Computed values

At the r2SCAN meta-GGA level, Nb3Ru [Cmcm] shows a cell parameter a of 6.455 Å, a b lattice parameter of 9.085 Å, a c lattice constant of 4.560 Å, a theoretical density of 9.433 g/cm^3, an average nearest-neighbor distance of 2.780 Å and a mean nearest-neighbour (NN) distance of niobium for a coordination number of 8 of 2.791 Å.
At the OFR2 level, La4MgAgPb2 [P4/mmm] (3 + 3 superlattice) (remark: doubtful: it includes the strain energy of another functional's geometry) shows an E$_{form}$ of -0.4 eV/atom.